Computed values

| compound | space group | functional | result | observed |
|---|---|---|---|---|
| Ti₂Mg₂BaO₇ | Imm2 | r2SCAN | spontaneous polarization 40.2 μC/cm²; upper bound on the polarization switching barrier 10.5 meV per atom; potential-well depth of the polar phase (upper limit) 10.5 meV per atom; intrinsic coercive field Ec (upper bound) 5.7 MV/cm; energy of the nonpolar reference structure relative to the polar phase 10.5 meV per atom | - |
| UBaI₆ | Cc | r2SCAN+rVV10 | spontaneous polarization 5.5 μC/cm²; upper bound on the polarization switching barrier 9.2 meV per atom; potential-well depth of the polar phase (upper limit) 9.2 meV per atom; intrinsic coercive field Ec (upper bound) 13.6 MV/cm; energy of the nonpolar reference structure relative to the polar phase 9.2 meV per atom | - |
| rippite (NbKSi₂O₇) | - | r2SCAN | spontaneous polarization 21.9 μC/cm²; upper bound on the polarization switching barrier 10.8 meV per atom; potential-well depth of the polar phase (upper limit) 10.8 meV per atom; intrinsic coercive field Ec (upper bound) 8.8 MV/cm; energy of the nonpolar reference structure relative to the polar phase 10.8 meV per atom | - |
| H₃O₅LiS | Pna2₁ | r2SCAN | spontaneous polarization 12.8 μC/cm²; upper bound on the polarization switching barrier 39.0 meV per atom; potential-well depth of the polar phase (upper limit) 28.1 meV per atom; intrinsic coercive field Ec (upper bound) 168 MV/cm; energy of the nonpolar reference structure relative to the polar phase 28.1 meV per atom | - |
| Y2MnSnO6 | R3 | r2SCAN+U | spontaneous polarization 76.4 μC/cm²; upper bound on the polarization switching barrier 84.6 meV per atom; potential-well depth of the polar phase (upper limit) 45.7 meV per atom; intrinsic coercive field Ec (upper bound) 45.0 MV/cm; energy of the nonpolar reference structure relative to the polar phase 45.7 meV per atom | - |
| ZrYF₇ | P2₁ | r2SCAN | spontaneous polarization 0.0 μC/cm²; upper bound on the polarization switching barrier 0.3 meV per atom; potential-well depth of the polar phase (upper limit) 0.3 meV per atom; energy of the nonpolar reference structure relative to the polar phase 0.3 meV per atom | - |
| lithium trihydrogen selenite (Li(H₂SeO₃)(HSeO₃)) | Pc | r2SCAN | spontaneous polarization 20.0 μC/cm²; upper bound on the polarization switching barrier 21.1 meV per atom; potential-well depth of the polar phase (upper limit) 6.3 meV per atom; intrinsic coercive field Ec (upper bound) 61.1 MV/cm; energy of the nonpolar reference structure relative to the polar phase 6.3 meV per atom | spontaneous polarisation = 15 μC/cm² (saturation value, along polar axis) |
| CaBi2MnO6 | R3 | r2SCAN+U | spontaneous polarization 87.5 μC/cm²; upper bound on the polarization switching barrier 106 meV per atom; potential-well depth of the polar phase (upper limit) -33.9 meV per atom; intrinsic coercive field Ec (upper bound) 47.7 MV/cm; energy of the nonpolar reference structure relative to the polar phase -33.9 meV per atom | - |